DFT results

DFT-r2SCAN predicts that the neutral nitrogen interstitial in hexagonal Hf3B2Bi in P63/mmc (periodic cell with 36 atoms) has a max. displacement of host atoms of 0.204 angstrom. DFT-r2SCAN gives the neutral xenon interstitial in trigonal Zr2S3 in P-31c (periodic cell with 40 atoms) a max. displacement of host atoms of 0.430 angstrom. DFT-r2SCAN predicts that the neutral calcium self-interstitial in hexagonal BaCa3Se4 in P63/mmc (periodic cell with 48 atoms) has a max. displacement of host atoms of 0.535 angstrom. DFT-r2SCAN gives the neutral zinc self-interstitial in monoclinic CdZnIn4O8 in C2/m (periodic cell with 28 atoms) a max. displacement of host atoms of 1.922 angstrom.